Computed values

When an isolated slab with 6 metal-atom layers built from bulk P42/nmc HfO2 in the (001) orientation (indexed using lattice constants 3.6 × 3.6 × 5.2 Å, double-sided O adsorption as peroxo species, +2 O per face per lateral cell of 25 Å²) is calculated with one-shot HSE06 on r2SCAN+rVV10 orbitals and geometries (remark: not checked against measurements; the bare film is only metastable; it may have no barrier to the lower form; only metastable), the chemisorption energy per O from O2 as a peroxo species on the bare film (negative when favoured) is 0.564 eV and the ionisation energy change ΔIE from the bare film (bulk band-edge reference, two-face average) is 0.34 eV.
We ran r2SCAN on r2SCAN+rVV10 geometries on a free-standing (100) film of 6 cation layers cut from antipolar orthorhombic (Pbca) ZrO2 (indexed on a 10.1 × 5.3 × 5.1 Å cell, with 2 HCl taken up on each face per 27 Å² cell) (remark: not checked against measurements; the bare film is only metastable) and found that its reaction energy per HCl taken up by the bare film (negative if exothermic) is -1.786 eV.